First-principles data

Task: estimate the DFT-r2SCAN result for orthorhombic Sr3B2N4 (Immm).
Answer: 2p orbital population per B atom (occupied states) 1.5, centre of gravity of the occupied B 2p states with respect to the top of the valence band -3.42 eV, 2p orbital population per N atom (occupied states) 4.4 and centre of gravity of the occupied N 2p states with respect to the top of the valence band -2.52 eV